- PdSe2O5 (C2/c), (100) surface: the study of adsorption in HSE06+D4 (starting from r2SCAN+rVV10's structures) E_ads(H) from HSE06+D4 0.41 eV
- ordered Mg0.5Hg0.5S (I-42d, No. 122): r2SCAN+rVV10 G-modulus 17 GPa, elastic modulus (E) 46 GPa
- RhLi4H4 (I4/m, No. 87): PBEsol formation energy from the elements -0.5 eV/atom
- Ni16Yb6Si7 (Fm-3m, No. 225): r2SCAN (remark: the magnetic order is undecided) maximum local magnetic moment 0.47 μ_B, net magnetization 0.00 T, magnitude of the spin polarisation P at the Fermi energy 0.00 %, energetic preference for ferromagnetism over the lowest-lying alternative ordering -2 meV per magnetic atom
- Al2Pd (Fm-3m, No. 225): r2SCAN bulk modulus K 121 GPa
- NbHfSc2C2N2 (Cmmm, No. 65), isolated Cu solute atom: r2SCAN E_sol(Cu) 3.19 eV, solution energy of Cu at the solubility limit 3.19 eV, misfit volume of Cu 9.6 Å^3, ΔH_sol(saturation) − ΔH_sol(elemental reference) 0.00 eV
- PbPt2Y2Sm3 (I-42m, No. 121): r2SCAN (remark: 4f moments left out) net spin moment 0.0 μB per atom
- Nd3Y4Pt3 (P63mc): r2SCAN (remark: 4f moments left out) net spin moment 0.3 μB per atom
- La2KTe3 (P6_3/mmc, No. 194), (0001) face: r2SCAN+rVV10 work function 1.0 eV
- PdNiY3 (R3, No. 146): r2SCAN formation energy from the elements -0.5 eV/atom
- Al2ZnIr2 (P-3m1, No. 164), (01-11) face: r2SCAN (remark: on (01−11), next to Ir) E_a(CH4(g) dissociative adsorption, r2SCAN) 0.86 eV, E_TS for CH4 dissociation in r2SCAN 0.86 eV, final-state energy for CH4 dissociation onto adjacent sites (r2SCAN) 0.43 eV
- ordered Hg0.5Zn0.5Te (I-42d, No. 122): the study of doping limits (r2SCAN, against HSE06's band edges) p-type Fermi level limit above E_v -0.35 eV, n-type pinning energy below the CBM -0.11 eV
- Hf2CuSi2PSe (P4/nmm): r2SCAN+rVV10 mass density 8.58 g cm⁻³, energy relative to competing phases 13 meV atom⁻¹, cohesive energy 5.69 eV/atom, N(E_F) 0.12 per eV per atom
- 2H-niobium(IV) sulfide: r2SCAN average volume per atom 21 Å3/atom
- AlTlRbCsS4 (C2, No. 5): r2SCAN net spin moment 0.0 μB per atom
- CoMoSi (P-62m, No. 189): r2SCAN maximum local magnetic moment 1.09 μ_B, net magnetization 0.48 T, magnitude of the spin polarisation P at the Fermi energy 15 %, energetic preference for ferromagnetism over the lowest-lying alternative ordering 35 meV per magnetic atom
- Tc3C (P-6m2): PBEsol net spin moment 0.0 μB per atom
- MoTi15Pb8O40 (Cm, No. 8), (110) face: r2SCAN surface energy σ 0.6 J/m²
- Sr4SiTeSe (Cc, No. 9): r2SCAN+rVV10 calculated bandgap energy 1.3 eV
- ordered NaBa1.5Ca2.5B3N6 (R-3m, No. 166), (11-20) face: r2SCAN (remark: may be polar) surface energy σ 1.1 J/m²
- Sn16In31MoTe16 (P2, No. 3): r2SCAN+rVV10 formation energy from the elements -0.2 eV/atom
- Co5Th8Si9 (Amm2, No. 38): r2SCAN mass density 8.58 g cm⁻³, cohesive energy 5.77 eV/atom, N(E_F) 0.658 per eV per atom
- TiGdNaO4 (Pbcm, No. 57): r2SCAN formation energy from the elements -3.2 eV/atom
- NdKS2 (R-3m, No. 166): r2SCAN+rVV10 G-modulus 29 GPa, elastic modulus (E) 72 GPa
- scandium oxyiodide (P6_3/m, No. 176): HSE06 net spin moment 0.0 μB per atom
- Al2Sr2O5 (Ima2, No. 46), (310) face: r2SCAN surface energy σ 1.2 J/m²
- Mo2Tl3CsO8 (P-3m1, No. 164): r2SCAN+rVV10 average electron effective mass 1.06 m₀
- Ge7Se12Cl4 (P-4, No. 81), (001) face: r2SCAN+rVV10 ionization potential (semilocal DFT) 6.68 eV, electron affinity (semilocal DFT) 4.71 eV
- SrTiN2 (P4/nmm): revTPSS formation energy from the elements -1.4 eV/atom
- RbBiF4 (R-3m): r2SCAN+U net spin moment 0.0 μB per atom
- NiScEr (Pm, No. 6): BEEF-vdW (remark: 4f moments left out) net spin moment 0.0 μB per atom
- Ga5Sc18AuO36 (P-3, No. 147): HSE06 maximum local magnetic moment 0.91 μ_B, net magnetization 0.03 T